First-principles data

cubic Sr₂MnCrO₆ (space group Fm3̄m)
functional: r2SCAN+U
atomic volume: 11.1 A^3/atom

tetragonal Sr₂PdAu₃Zn₄ (space group P4̄m2)
functional: DFT (r2SCAN)
g(EF): 0.42 per eV per atom